According to r2SCAN meta-GGA, tetragonal NbPd₂Zn (space group P4/mmm) has a D(E_F) of 0.47 per eV per atom.
At the r2SCAN meta-GGA level, orthorhombic Sr₄Zn₃Si (space group Pmm2) shows a D(E_F) of 0.64 per eV per atom.
According to r2SCAN meta-GGA, LaScZn3 (space group Cmcm) has a D(E_F) of 0.74 per eV per atom.
At the r2SCAN meta-GGA level, tetragonal Sc₅Mg₂Rh₂Cu (space group P4/mbm) shows a D(E_F) of 0.78 per eV per atom.
According to r2SCAN meta-GGA, orthorhombic SrBi₂F₁₁ (space group Ibam) has a D(E_F) of 0.23 per eV per atom.
At the r2SCAN meta-GGA level, monoclinic Ca₂Ir₂Si (space group C2/c) shows a D(E_F) of 0.23 per eV per atom.
At the r2SCAN meta-GGA level, trigonal Pt₂InS₃ (space group P3̄m1) shows a D(E_F) of 0.26 per eV per atom.
According to r2SCAN meta-GGA, hexagonal Fe₆Ge₂B (space group P6̄2m) has a D(E_F) of 0.51 per eV per atom.
At the r²SCAN+rVV10 level, orthorhombic CsPa₂S₅ (space group Immm) shows a D(E_F) of 0.28 per eV per atom.
At the r2SCAN meta-GGA level, Ba8Sb (space group I4/mmm) shows a D(E_F) of 0.74 per eV per atom.
According to r2SCAN meta-GGA, rhombohedral La₂Fe₃Co (space group R3̄m) has a D(E_F) of 0.86 per eV per atom.
According to r2SCAN meta-GGA, tetragonal Y₅AgZn₂ (space group I4/mcm) has a D(E_F) of 0.95 per eV per atom.
At the r2SCAN meta-GGA level, Ba3Rh2O7 (space group I4/mmm) shows a D(E_F) of 0.48 per eV per atom.
At the r2SCAN meta-GGA level, orthorhombic YbOsB₄ (space group Pbam) shows a D(E_F) of 0.38 per eV per atom.
According to r2SCAN meta-GGA, tetragonal SrCu₆P₂ (space group P4/mmm) has a D(E_F) of 0.25 per eV per atom.
According to r2SCAN meta-GGA, hexagonal La₃RhIn₃Pb₂ (space group P6̄2m) has a D(E_F) of 0.45 per eV per atom.